Simulation summary

crystal & space group & method & a [Å] & cell parameter along the c axis [Å] & crystal density [g/cm^3] & ⟨d_NN⟩ [Å] & minimum interatomic distance [Å] \\
\hline
HfNb2O6 & P4_2/mnm, #136 & DFT (PBEsol) & 4.895 & 8.956 & 7.123 & 2.005 & 1.997 \\